{"formula": "Mo(NMe2)4 adsorbed on bare Mo(110)", "case": "intact molecule, surface coverage 0.89 nm^-2", "xc": "rev-vdW-DF2", "remark": "partly dissociated, with a bond stretched by over 18%", "min d(Mo–Mo) (adsorbate–substrate) [angstrom]": 2.58}